Simulation summary

crystal & method & remark & peak energy of the proposed reaction pathway with respect to the adsorbed reactant [eV] \\
\hline
elementary step SiSiSi* + * → Si$_{2}$* + Si* on Mo(110) & optB88-vdW//rev-vdW-DF2 & the same calculation in rev-vdW-DF2 missed its lab check; no saddle, as the path falls straight to the products & 0.47 \\